Computed values

GGA-PBEsol run on Be₂CaN₂ (P3̄m1, #164) finished: density ρ = 3.169 g/cm^3, ⟨dNN⟩ = 1.879 Å, unit cell dimension a = 3.074 Å, unit-cell edge length c = 5.513 Å, average distance from the Ca site to its 6 nearest neighbors = 2.418 Å
GGA-PBE run on BaSrZr2O6 (Pm) finished: density ρ = 5.633 g/cm^3, ⟨dNN⟩ = 2.225 Å, unit cell dimension a = 4.195 Å, cell length b = 5.938 Å, unit-cell edge length c = 5.956 Å, angle β between the conventional lattice vectors a and c = 90.09 degrees
GGA-PBE run on NiO₆Ti₂Zn (R3, #146) finished: density ρ = 5.019 g/cm^3, ⟨dNN⟩ = 1.918 Å, unit cell dimension a = 5.095 Å, unit-cell edge length c = 13.94 Å, average distance from the Zn site to its 6 nearest neighbors = 2.146 Å
GGA-PBE run on Au₃La (P4/mmm, #123) finished: density ρ = 13.21 g/cm^3, average distance from the Au site to its 12 nearest neighbors = 3.190 Å
PBE+D3(BJ) run on ReSSe (P3̄m1, #164) finished: density ρ = 9.182 g/cm^3, ⟨dNN⟩ = 2.434 Å, unit cell dimension a = 3.156 Å, unit-cell edge length c = 12.46 Å, average distance from the Re site to its 6 nearest neighbors = 2.471 Å
GGA-PBEsol run on Fe2Pt3Ni3 (Pmmm) finished: density ρ = 14.40 g/cm^3, ⟨dNN⟩ = 2.558 Å, unit cell dimension a = 3.632 Å, cell length b = 3.734 Å, unit-cell edge length c = 7.424 Å, average distance from the Pt site to its 12 nearest neighbors = 2.624 Å
r2SCAN+D3(BJ) run on Nb₂Se₅Te₃W₂ (Pm, #6) finished: density ρ = 7.943 g/cm^3, ⟨dNN⟩ = 2.609 Å, unit cell dimension a = 6.003 Å, cell length b = 3.465 Å, unit-cell edge length c = 13.38 Å, angle β between the conventional lattice vectors a and c = 90.20 degrees
GGA-PBE run on InAl3NAs3 (Cm) finished: density ρ = 4.183 g/cm^3, ⟨dNN⟩ = 2.302 Å, unit cell dimension a = 6.756 Å, cell length b = 3.949 Å, unit-cell edge length c = 25.96 Å, angle β between the conventional lattice vectors a and c = 94.98 degrees
GGA-PBEsol run on Br₆GeRb₂Sn (P4/mmm, #123) finished: density ρ = 3.954 g/cm^3, ⟨dNN⟩ = 2.982 Å, unit cell dimension a = 5.618 Å, unit-cell edge length c = 11.20 Å, average distance from the Br site to its 2 nearest neighbors = 2.806 Å
LDA run on MgMn₂S₄ (Fd3̄m, #227), -4.5% strain applied along the [110] axis finished: density ρ = 3.813 g/cm^3, ⟨dNN⟩ = 2.297 Å, minimum first-shell coordination distance d_min of Mg = 2.354 Å, d_max from Mg to its first coordination shell = 2.362 Å, mean transverse strain ε_trans = 1.631 %
GGA-PBEsol run on BaO₆SrTi₂ (Amm2, #38) finished: density ρ = 5.626 g/cm^3, ⟨dNN⟩ = 2.073 Å, unit cell dimension a = 7.862 Å, cell length b = 5.589 Å, unit-cell edge length c = 5.598 Å, average distance from the Ti site to its 6 nearest neighbors = 1.976 Å
GGA-PBEsol run on W3RuCN3 (P3m1) finished: density ρ = 14.53 g/cm^3, ⟨dNN⟩ = 2.103 Å, unit cell dimension a = 2.852 Å, unit-cell edge length c = 11.46 Å, average distance from the W site to its 6 nearest neighbors = 2.170 Å